Calculated properties

Crystal & Space group & System & Method & Remark & Result \\
\hline
CuInAl4O8 & F-43m & neutral Cu-on-Al antisite, 56-atom cell, from the pure elements & PET-OMat-S (machine-learned potential) & - & E$_{form}$ 5.2 eV \\
triclinic LaFeAl$_{11}$ & P$\bar{1}$, No. 2 & point defect V$_{Al}^{0}$ (next to 10 Al), relative to the pure elements, supercell of 26 atoms & PET-OMat-S (machine-learned potential) & - & E$_{form}$ 0.4 eV \\
tetragonal La$_2$Pd$_4$AgSi$_3$ & P$\bar{4}$m2, No. 115 & point defect Cu$_{Pd}$ (site 2 of 3), 1 of 16 replaced & DFT-HSE06 & - & energy of substitution 1.2 eV \\
tetragonal FePd$_2$Ni$_5$(100) & I4/mmm, No. 139 & 7.3 Å thick & EAM (force field) & - & surface energy σ 1.7 J/m² \\
monoclinic SbSeO & C2, No. 5 & freestanding sheet, 3L & rVV10 & - & effective mass of electrons 0.47 m_e \\
orthorhombic CaPdAg & Imma, No. 74 & - & DFT-HSE06 & - & Debye temperature (elastic) 254.0 K \\
monoclinic In$_2$Ga$_2$TeSe$_2$S & Pm, No. 6 & - & PBEsol+D3(BJ) & - & effective mass of electrons 0.14 m_e \\
triclinic Zr$_3$PTe$_{14}$ & P1, No. 1 & two widely spaced dopants & PET-OMAD-S+D3(BJ) (machine-learned potential) & doubtful: the cells may differ in a second way, such as a distortion that only some of them made, so their differences needn't come from the stated change & pair interaction energy (negative = attractive) -0.060 eV \\
tetragonal CaIr$_4$Si$_2$ & P4$_2$/mnm, No. 136 & - & PET-OMat-S (machine-learned potential) & - & c$_{44}$ 69.40 GPa; ν$_H$ 0.332; longitudinal wave velocity of the polycrystalline aggregate 4.767 km/s; shear sound speed (polycrystalline) 2.391 km/s; Debye temperature (elastic) 316.8 K \\
CuMnBiSe3 & P21/m & (001) surface, 16.5 Å film & DFT-PBEsol & not the ground state & magnetization M 0.8 Bohr magnetons per atom \\
rhombohedral NaAcPo$_2$ & R$\bar{3}$m, No. 166 & - & DFT-HSE06 & - & ΔH$_f$ -1.4 eV atom⁻¹ \\
orthorhombic ordered Sn$_{0.5}$Si$_{2.5}$C & Pmm2, No. 25 & - & DFT-r2SCAN & - & density of electronic states g(E) within roughly 0.4 eV on either side of the Fermi level 0.255 states/eV per atom \\